When CuHg2AlTe4 (Pmn21) is calculated with QSGW, the computed bandgap is 1.27 eV.

We ran hybrid DFT (HSE06) on tetragonal Ag2CdSiSe4 (I-42m) and found that its computed bandgap is 1.40 eV.